Computed values

wolframite-type MgMoO4 (space group P2/c), Pd substituting for Mo, 1 in 4
functional: LDA
remark: doubtful: it includes the strain energy of another functional's geometry
substitution energy: 9.62 eV